Pt₃Co (space group No. 166) by r²SCAN => elastic shear modulus 89 GPa, elastic modulus (E) 238 GPa
ZnCu₁₆Gd₇O₃₂ (space group No. 3) by r²SCAN => bulk modulus B_0 161 GPa
ReAu11Bi6Sb12Te6 (space group P-3) by r²SCAN => volumetric mass density 10.17 g/cm^3, energy relative to competing phases 85 meV per atom, crystal binding energy relative to isolated atoms 2.88 eV per atom, density of states at the Fermi energy 0.41 per eV per atom
Al₃Cd₂S₆ (space group No. 217) by r2SCAN+rVV10 => volumetric mass density 3.11 g/cm^3, energy relative to competing phases 194 meV per atom, crystal binding energy relative to isolated atoms 3.85 eV per atom
LiAl7As6S2 (space group P-4m2) by r2SCAN+rVV10 => atomic volume 21.9 Å³/atom
Ac₂Te₃O₁₂ (space group No. 15) by r²SCAN => self-trapping energy E_ST of a hole 1.12 eV, separation between the STH level and the top of the valence band 3.03 eV, depth of the self-trapped hole level on O 3.03 eV
TaCa₂SbO₇ (space group No. 115) by HSE06 => computed band gap E_g 2.64 eV
RuTa₂ (space group No. 123) by r²SCAN => net magnetization 0.00 Bohr magnetons per atom